Q: What does SevenNet-l3i5 (machine-learned potential) give for the Bi_Ge defect (site 4 of 5) in ordered Ge2.5Si1.5C3 (space group No. 8) (1/15 substitution)?
A: The energy of substitution is 1.8 eV.

Task: estimate the PBEsol+D3(BJ) result for the As_Te defect in ordered InTe0.5Se0.5 (space group No. 187) (25% As doping) (remark: doubtful).
Answer: net spin magnetisation per cell 0.006 Bohr magnetons and highest spin moment of any atom 0.003 Bohr magnetons

Task: estimate the SevenNet-0 (machine-learned potential) result for Zr3TiAu4In8 (space group I4/mmm).
Answer: E_f -0.3 eV atom⁻¹

Q: What does r²SCAN give for the O_i^{0} defect in Y3Zn (space group No. 123) (32-atom cell, Y-rich growth conditions)?
A: The ΔEf is -6.2 eV.

Task: estimate the GGA-PBEsol result for an atomically thin sheet of LiCrBr4.
Answer: VBM depth below vacuum 6.0 eV

Task: estimate the r2SCAN+rVV10 result for ZrFeSb (space group No. 186).
Answer: mean density of states in a window of roughly ±0.2 eV centred on EF 0.462 states/eV per atom, spin polarization P close to the Fermi level -20.64 % and highest spin moment of any atom 2.102 Bohr magnetons

Task: estimate the vdW-DF3-opt1 result for Sn3SSe5 (space group No. 157).
Answer: E_f -0.4 eV atom⁻¹

Task: estimate the PET-OMat-S (machine-learned potential) result for Ba4Cd2AsP3 (space group No. 8).
Answer: modulus of rigidity (Hill average) 14.98 GPa, Young's modulus (Voigt–Reuss–Hill average) 39.80 GPa, highest Gamma-point phonon wavenumber of the calculated cell 242.3 1/cm, formation energy referenced to the Ibam phases of Ba2CdAs2 and Ba2CdP2 1.258 meV per atom, Hill-averaged Poisson ratio 0.328 and aggregate compressional wave velocity VP 3.458 km/s

Q: What does r²SCAN give for the (100) surface of CaPtZnAl2 (space group I4mm) (10.3 Å film)?
A: The mean NN distance is 2.605 Å, the film thickness measured between the outermost atomic centers is 8.451 Å and the minimum interatomic distance is 2.421 Å.

Task: estimate the HISS result for the (101) surface of CaV2Ga4 (space group I4/mmm) (12.1 Å film).
Answer: calculated bandgap 0.0 eV

Q: What does GGA-PBEsol give for the Ru_Ir defect in BaIrO5 (space group No. 2) (1/4 substitution)?
A: The energy of substitution is -0.9 eV.

Task: estimate the HSE06+BSE result for the (110) fluorite-type mercury difluoride surface (3.9-Å-thick slab).
Answer: binding energy E_bind of the lowest momentum-direct exciton 2.047 eV and optical gap (lowest bright exciton) 2.013 eV

Task: estimate the HSE12s result for the (10-10) Hf2Zr7 surface (space group No. 189) (22.4-Å-thick slab) (remark: doubtful: it includes the strain energy of another functional's geometry).
Answer: surface formation energy 1.9 J/m2

Q: What does PET-MAD-S 1.6 (machine-learned potential) give for YSc2CuAl3Ge2 (space group No. 38)?
A: The E_f is -0.7 eV atom⁻¹.

Q: What does r²SCAN give for the (11-20) facet of dititanium nitride (Ti2N) (space group No. 162) (10.2-Å-thick slab)?
A: The mean density of states in a window of roughly ±0.2 eV centred on EF is 0.955 states/eV per atom.

Q: What does HSE give for the Mo_Ta defect in TaWGe (space group No. 157) (1/9 substitution)?
A: The energy of substitution is 1.1 eV.

Q: What does r2SCAN+rVV10 give for the (110) surface of V3Ir (space group Fm-3m) (6.3 Å film)?
A: The calculated bandgap is 0.0 eV.
As measured, bulk V3Ir (A15, Pm-3n) has a band gap of 0 eV (a metal, no gap).

Task: estimate the OFR2 result for Ti3NiS6 (space group No. 163).
Answer: mean density of states in a window of roughly ±0.4 eV centred on EF 0.450 states/eV per atom

Q: What does r²SCAN give for Cu substituting for Ti in BeTi (space group Pm-3m) (1 in 32) (remark: doubtful)?
A: The net spin magnetisation per cell is 1.004 Bohr magnetons and the highest spin moment of any atom is 0.144 Bohr magnetons.

Q: What does rSCAN give for c-Zr3N4 (space group I-43d)?
A: The calculated largest spacing between adjacent energy levels near the Fermi level is 0.987 eV and the calculated energy gap between occupied and unoccupied states is 0.987 eV.
In the lab, it shows a band gap of 1.6 eV (cubic (c-Zr3N4)).

Q: What does GGA-PBEsol give for the (100) KGeNO surface (space group No. 29) (8.6-Å-thick slab)?
A: The VBM depth below vacuum is 4.8 eV.

Task: estimate the r²SCAN result for the V_Ag^{0} defect (site 2 of 2) in Au2Ag3 (space group No. 12) (supercell size: 30 atoms).
Answer: mean outward NN displacement Δr around the defect -0.039 Å and maximum host-atom displacement Δr_max 0.089 Å

Task: estimate the SG4 result for the La_i^{0} defect in La2NiAg (space group No. 11) (32-site supercell, all Δμ = 0 relative to the elemental phases) (remark: doubtful: it includes the strain energy of another functional's geometry).
Answer: ΔEf 0.9 eV

Task: estimate the HSE06@PBE result for an atomically thin sheet of ordered In0.5Ga0.5Se (space group No. 156) (2 monolayers).
Answer: calculated bandgap 1.8 eV